Calculated properties

[HISS] 4H-CSi, phosphorus–hydrogen complex (P_{Si}–Hᵢ), on the hexagonal site of Si, net spin 1 μB at charge +1 and 0 μB at charge 0, in a metastable form at charge 0 (remark: one charge is never the lowest (negative U); such barriers missed their lab check, and real ones can be far lower): activation barrier for capture of an electron at charge +1, Marcus model = 0.81 eV, classical activation energy for hole capture at charge 0, from the CC diagram = 0.65 eV, activation barrier for capture of a hole at charge 0, Marcus model = 0.53 eV